Compound  Theory  Remark  Result
amorphous Si0.66Y0.25Al0.09O1.012N0.545  r²SCAN  a learned potential made the glass  dielectric constant κ (static) 9.55
amorphous Mo62Si10B28  r²SCAN  a learned potential made the glass  volumetric mass density 8.455 g cm⁻³; energy of formation from the elements -0.0876 eV atom⁻¹